a bilayer of SnSSe (S-Sn-Se from the bottom) on GaSe with its upper layer shifted 5/6 of the cell's long diagonal from AbbA AbC stacking, sites lettered from the bottom, anions in capitals, strained to a common lattice, AbbA BcA is at 1/3 by r²SCAN+rVV10 (remark: not checked against measurements) -> energy difference from the AbbA BcA-stacked bilayer 50.60 meV per unit cell, distance from the top atomic plane of the lower layer to the bottom atomic plane of the upper layer 3.575 Å, ΔV (top vacuum − bottom vacuum) 270.1 mV
bilayer of HfSSe (Se-Hf-S from the bottom) on GaSe with its upper layer shifted 5/6 of the cell's long diagonal from AbbA AbC stacking, letters read from the bottom, capitals for anions, all layers strained to one lattice, AbbA BcA stacking at 1/3 by r²SCAN+rVV10 (remark: not checked against measurements) -> energy difference from the AbbA BcA-stacked bilayer 46.50 meV per unit cell, distance from the top atomic plane of the lower layer to the bottom atomic plane of the upper layer 3.588 Å, ΔV (top vacuum − bottom vacuum) 0.6 mV
PtSSe (Se-Pt-S from the bottom) on GaS bilayer in AbbA CaB stacking, anion positions in capital letters, lowest plane first, strained to remove the lattice mismatch by rev-vdW-DF2 (remark: not checked against measurements; sensitive to the choice of valence shells) -> energy difference from the AbbA BcA-stacked bilayer -6.91 meV per unit cell, distance from the top atomic plane of the lower layer to the bottom atomic plane of the upper layer 3.096 Å
a parallel bilayer of MgBr2 on GaSe with its upper layer shifted 5/6 of the cell's long diagonal from AbbA AbC stacking, sites lettered from the bottom, anions in capitals, strained to a common lattice, AbbA BcA is at 1/3 by r²SCAN+rVV10 (remark: not checked against measurements) -> energy difference from the AbbA BcA-stacked bilayer 35.34 meV per unit cell, distance from the top atomic plane of the lower layer to the bottom atomic plane of the upper layer 3.684 Å, ΔV (top vacuum − bottom vacuum) 58.5 mV